Computed values

Within r²SCAN, an O atom (bonded to 2 In and 1 Ga; 2.99 Å from the defect) at interstitial H (charge -1; as H on metal; nearest metals Ga at 1.7 Å, In at 2.0 Å, In at 2.7 Å, Ga at 3.0 Å and In at 3.6 Å) in amorphous In-Ga oxide (In:Ga = 1:1) (remark: such values missed their lab check; a learned potential made the glass; usually not the lowest form at this charge; the sign means little, as η is near 1) is found to have a quadrupole coupling C_Q of ¹⁷O of -4.86 MHz and a field-gradient asymmetry η of 0.94. Within HSE06 on r2SCAN geometries, an O atom (neighbours Ga at 1.86 Å (which has 3 O), In at 2.10 Å (6 O), In at 2.25 Å (6 O); 2.81 Å from the defect) at interstitial H (charge -1; as H on metal; nearest metals Ga at 1.6 Å, Zn at 2.9 Å, Ga at 3.2 Å, In at 3.2 Å and Ga at 3.3 Å) in InGaZnO4 in the amorphous phase (remark: such values missed their lab check; a learned potential made the glass; usually not the lowest form at this charge) is found to have a quadrupole coupling C_Q of ¹⁷O of 5.44 MHz and a field-gradient asymmetry η of 0.36. An O atom (bonded to 1 In, 1 Ga and 2 Zn at 1.91 to 2.23 Å) in amorphous In-Ga-Zn oxide (In:Ga:Zn = 1:3:2) (defect-free, quenched sample 5) was studied in r2SCAN with semicore states (remark: such values missed their lab check; a learned potential made the glass), where its quadrupole coupling C_Q of ¹⁷O equals 3.07 MHz. An O atom (bonded to 1 In, 1 Ga and 2 Zn; 2.97 Å from the defect) at an O vacancy holding one H (charge +1; as H on metal; the missing O was bonded to 2 In and 2 Zn; nearest metals Zn at 1.8 Å, In at 2.1 Å, In at 2.3 Å, Zn at 2.5 Å and In at 3.1 Å) in amorphous In-Ga-Zn-O (In:Ga:Zn = 1:1:2) was studied in HSE06 on r2SCAN geometries (remark: such values missed their lab check; a learned potential made the glass), where its quadrupole coupling C_Q of ¹⁷O equals -3.38 MHz. Within r²SCAN, an O atom (bonded to 3 Ga and 1 Zn; to 2 Ga and 1 Zn without the defect; 3.24 Å from the defect) at interstitial H (charge -1; as a hydroxyl; nearest metals Ga at 2.4 Å, Zn at 2.6 Å, Ga at 2.6 Å, Ga at 2.6 Å and In at 2.9 Å) in amorphous In-Ga-Zn-O (In:Ga:Zn = 2:1:1) (remark: such values missed their lab check; a learned potential made the glass; the structure isn't a minimum in HSE06; metals trap two of the electrons, and in HSE06 such forms are almost never as stable as charge +1; includes a lasting rearrangement of the glass) is found to have a quadrupole coupling C_Q of ¹⁷O of 4.70 MHz and a field-gradient asymmetry η of 0.20. Within r²SCAN, an O atom (bonded to 1 In, 1 Ga and 2 Zn; 3.47 Å from the defect) at interstitial H (charge +1; as a hydroxyl; nearest metals In at 2.3 Å, Zn at 2.5 Å, In at 2.6 Å, Zn at 3.0 Å and In at 3.1 Å) in amorphous In-Ga-Zn-O (In:Ga:Zn = 2:1:3) (remark: such values missed their lab check; a learned potential made the glass) is found to have a quadrupole coupling C_Q of ¹⁷O of -1.01 MHz and a field-gradient asymmetry η of 0.56. Within r²SCAN, an O atom (bonded to 1 In, 1 Ga and 1 Zn at 1.85 to 2.16 Å) in amorphous In-Ga-Zn-O (In:Ga:Zn = 4:2:3) (defect-free, melt-quenched sample 5) (remark: such values missed their lab check; a learned potential made the glass) is found to have a quadrupole coupling C_Q of ¹⁷O of 4.63 MHz and a field-gradient asymmetry η of 0.82. An O atom (bonded to 1 In, 1 Ga and 1 Zn; 2.44 Å from the defect) at an O vacancy holding two H (charge +2; as one H on metal and a hydroxyl; the missing O was bonded to 1 In, 1 Ga and 1 Zn; nearest metals Ga at 2.1 Å, Zn at 2.5 Å, In at 2.7 Å, Zn at 3.3 Å and Ga at 3.5 Å) in amorphous In-Ga-Zn-O (In:Ga:Zn = 1:3:6) was studied in r²SCAN (remark: such values missed their lab check; a learned potential made the glass), where its quadrupole coupling C_Q of ¹⁷O equals 4.32 MHz and its field-gradient asymmetry η equals 0.68. An O atom (bonded to 3 In and 2 Zn at 2.16 to 2.40 Å) in amorphous In-Zn oxide (In:Zn = 1:1) (defect-free, quenched sample 4) was studied in r2SCAN with semicore states (remark: such values missed their lab check; a learned potential made the glass; the sign means little, as η is near 1), where its quadrupole coupling C_Q of ¹⁷O equals -1.72 MHz. Within r²SCAN, an O atom (bonded to 2 In and 1 Ga; 3.57 Å from the defect) at interstitial H (charge +1; as a hydroxyl; nearest metals Ga at 2.4 Å, In at 2.4 Å, Ga at 2.6 Å, Ga at 2.6 Å and In at 2.8 Å) in amorphous In-Ga mixed oxide with a molar In-to-Ga ratio of 2:1 (remark: such values missed their lab check; a learned potential made the glass; includes a lasting rearrangement of the glass) is found to have a quadrupole coupling C_Q of ¹⁷O of 4.95 MHz and a field-gradient asymmetry η of 0.25. Within r²SCAN, an O atom (bonded to 3 In and 1 Zn; 3.13 Å from the defect) at an O vacancy holding one H (charge +1; as H on metal; the missing O was bonded to 1 In and 3 Zn; nearest metals Zn at 2.0 Å, Zn at 2.0 Å, In at 2.4 Å, Zn at 2.4 Å and Zn at 3.2 Å) in amorphous In-Zn mixed oxide with a molar In-to-Zn ratio of 1:3 (remark: such values missed their lab check; a learned potential made the glass) is found to have a quadrupole coupling C_Q of ¹⁷O of 3.12 MHz and a field-gradient asymmetry η of 0.23. Within r²SCAN, an O atom (bonded to 3 In at 2.04 to 2.18 Å) in In2O3 in the amorphous phase (defect-free, melt-quenched sample 1) (remark: such values missed their lab check; a learned potential made the glass) is found to have a quadrupole coupling C_Q of ¹⁷O of 3.43 MHz and a field-gradient asymmetry η of 0.52. Within HSE06 on r2SCAN geometries, an O atom (bonded to 4 Zn; 2.61 Å from the defect) at an O vacancy (charge 0; the missing O was bonded to 4 Zn; nearest metals Zn at 1.5 Å, Zn at 1.6 Å, Zn at 2.3 Å, Zn at 2.4 Å and Zn at 3.6 Å) in amorphous Ga-Zn mixed oxide with a molar Ga-to-Zn ratio of 1:5 (remark: such values missed their lab check; a learned potential made the glass) is found to have a quadrupole coupling C_Q of ¹⁷O of 2.06 MHz. Within r2SCAN with semicore states, an O atom (bonded to 1 In and 2 Ga at 1.80 to 2.22 Å) in amorphous In-Ga oxide (In:Ga = 1:5) (defect-free, quenched sample 1) (remark: such values missed their lab check; a learned potential made the glass) is found to have a quadrupole coupling C_Q of ¹⁷O of 5.61 MHz. An O atom (bonded to 2 In and 1 Zn; to 3 In and 1 Zn without the defect; 3.83 Å from the defect) at an O vacancy holding two H (charge +2; as one H on metal and a hydroxyl; the missing O was bonded to 3 In and 1 Ga; nearest metals In at 2.2 Å, In at 2.2 Å, In at 2.3 Å, Ga at 2.4 Å and In at 3.1 Å) in amorphous In-Ga-Zn oxide (In:Ga:Zn = 4:1:1) was studied in r²SCAN (remark: such values missed their lab check; a learned potential made the glass), where its quadrupole coupling C_Q of ¹⁷O equals 4.02 MHz and its field-gradient asymmetry η equals 0.46. An O atom (bonded to 1 Ga and 3 Zn; 3.55 Å from the defect) at interstitial H (charge -1; as a hydroxyl; nearest metals Ga at 2.3 Å, Ga at 2.5 Å, Ga at 2.6 Å, Zn at 3.1 Å and Zn at 3.1 Å) in amorphous Ga-Zn mixed oxide with a molar Ga-to-Zn ratio of 1:2 was studied in r²SCAN (remark: such values missed their lab check; a learned potential made the glass; metals trap two of the electrons, and in HSE06 such forms are almost never as stable as charge +1), where its quadrupole coupling C_Q of ¹⁷O equals -3.00 MHz and its field-gradient asymmetry η equals 0.60. An O atom (bonded to 1 In, 1 Ga and 1 Zn at 1.79 to 2.11 Å) in amorphous In-Ga-Zn-O (In:Ga:Zn = 5:1:6) (defect-free, melt-quenched sample 2) was studied in LAK on r2SCAN geometries (remark: such values missed their lab check; a learned potential made the glass), where its quadrupole coupling C_Q of ¹⁷O equals 2.98 MHz. An O atom (bonded to 2 In, 1 Ga and 1 Zn at 2.03 to 2.24 Å) in amorphous In-Ga-Zn-O (In:Ga:Zn = 3:2:1) (defect-free, melt-quenched sample 2) was studied in HSE06 on r2SCAN geometries (remark: such values missed their lab check; a learned potential made the glass), where its quadrupole coupling C_Q of ¹⁷O equals 3.17 MHz. Within r²SCAN, an O atom (bonded to 1 Ga and 3 Zn at 1.85 to 2.08 Å) in amorphous In-Ga-Zn-O (In:Ga:Zn = 3:1:2) (defect-free, melt-quenched sample 3) (remark: such values missed their lab check; a learned potential made the glass) is found to have a quadrupole coupling C_Q of ¹⁷O of 2.02 MHz and a field-gradient asymmetry η of 0.66. An O atom (bonded to 2 In and 1 Ga; 2.25 Å from the defect) at an O vacancy (charge 0; the missing O was bonded to 2 In, 1 Ga and 1 Zn; nearest metals Ga at 1.6 Å, In at 1.7 Å, Zn at 2.1 Å, In at 2.5 Å and In at 3.5 Å) in amorphous In-Ga-Zn-O (In:Ga:Zn = 2:3:1) was studied in LAK on r2SCAN geometries (remark: such values missed their lab check; a learned potential made the glass), where its quadrupole coupling C_Q of ¹⁷O equals 4.87 MHz. An O atom (of a hydroxyl; neighbours Ga at 2.01 Å (which has 5 O), Ga at 2.07 Å (5 O); H at 0.974 Å; 0.97 Å from the defect) at interstitial H (charge +1; as a hydroxyl; nearest metals Ga at 2.5 Å, Ga at 2.6 Å, Ga at 2.6 Å, Ga at 3.2 Å and Ga at 3.3 Å) in Ga2O3 in the amorphous phase was studied in r²SCAN (remark: such values missed their lab check; a learned potential made the glass), where its quadrupole coupling C_Q of ¹⁷O equals -5.72 MHz and its field-gradient asymmetry η equals 0.22. An O atom (bonded to 2 In and 2 Zn; 3.83 Å from the defect) at interstitial H (charge -1; as a hydroxyl; nearest metals Zn at 2.4 Å, Ga at 2.5 Å, In at 2.6 Å, In at 2.7 Å and In at 2.8 Å) in amorphous In-Ga-Zn-O (In:Ga:Zn = 5:1:3) was studied in HSE06 on r2SCAN geometries (remark: such values missed their lab check; a learned potential made the glass; metals trap two of the electrons, and in HSE06 such forms are almost never as stable as charge +1), where its quadrupole coupling C_Q of ¹⁷O equals 1.92 MHz. An O atom (bonded to 2 In and 1 Ga; 2.54 Å from the defect) at interstitial H (charge -1; as H on metal; nearest metals In at 1.8 Å, In at 2.0 Å, Ga at 2.8 Å, In at 3.0 Å and In at 3.6 Å) in amorphous In-Ga oxide (In:Ga = 1:2) was studied in r²SCAN (remark: such values missed their lab check; a learned potential made the glass; usually not the lowest form at this charge; includes a lasting rearrangement of the glass), where its quadrupole coupling C_Q of ¹⁷O equals -3.56 MHz and its field-gradient asymmetry η equals 0.84. An O atom (bonded to 3 In; 1.96 Å from the defect) at an O vacancy (charge +2; the missing O was bonded to 3 In; nearest metals In at 2.2 Å, In at 2.2 Å, In at 2.8 Å, In at 3.3 Å and In at 3.6 Å) in amorphous In-Zn mixed oxide with a molar In-to-Zn ratio of 2:1 was studied in HSE06 on r2SCAN geometries (remark: such values missed their lab check; a learned potential made the glass; includes a lasting rearrangement of the glass), where its quadrupole coupling C_Q of ¹⁷O equals 6.05 MHz.